Task: estimate the r2SCAN+rVV10 result for the lithium thallium niobium sulfide LiTl2NbS4 (space group Fddd, #70).
Answer: electron mass (along a) 0.72 m_e, electron mass (along b) 1.9 m_e and electron mass (along c) 3.1 m_e

Task: estimate the r2SCAN+U+rVV10 result for the potassium thallium chromium bromide K3Tl3CrBr8 (space group C2/m, #12).
Answer: electron mass (along c) 2.0 m_e and electron mass (along b) 4.5 m_e

Task: estimate the r2SCAN+rVV10 result for C16H22Cl2N2O6PdS2 (space group P-1, #2).
Answer: electron mass (at 10° from b) 18 m_e and electron mass (at 7° from a) 24 m_e

Task: estimate the DFT-r2SCAN result for the gadolinium terbium copper oxide GdTbCu2O4 (space group P-3m1, #164).
Answer: electron mass (in the ab plane) 0.85 m_e and electron mass (along c) 1.1 m_e

Task: estimate the r2SCAN+U result for V3O5F3 (space group Cc, #9).
Answer: electron mass (at 14° from [10−1]) 1.7 m_e and electron mass (at 19° from [101]) 6.3 m_e

Experiment gives TiO2 (anatase, I41/amd) an electron mass of 1 m_e (smallest effective mass, slightly oxygen-deficient).
Q: What does DFT-r2SCAN give for TiO2 (titania) (space group C2/m, #12)?
A: The electron mass (along b) is 0.98 m_e, the electron mass (at 11° from a) is 2.6 m_e and the electron mass (at 11° from the normal to the ab plane) is 9.9 m_e.

Q: What does r2SCAN+rVV10 give for Bi3Se2S2Cl (space group C2/m)?
A: The electron mass (along b) is 0.13 m_e, the electron mass (at 5° from a) is 0.18 m_e and the electron mass (at 5° from the normal to the ab plane) is 0.35 m_e.

Q: What does r2SCAN+rVV10 give for HgGeAsBr (space group P3m1, #156)?
A: The electron mass (in the ab plane) is 0.32 m_e and the electron mass (along c) is 0.44 m_e.